Calculated properties

The (10-11) surface of Pt2Te (P63/mmc) (12.6 Å film) was studied in SCAN+rVV10 (remark: doubtful: it includes the strain energy of another functional's geometry), where its surface formation energy equals 1.4 J/m^2. A thin (010)-oriented layer of CrMo (roughly 11 Å in thickness, a {110} face of the cubic parent, outermost chromium substituted with vanadium) was studied in DFT-PBEsol, where its WF equals 4.8 eV.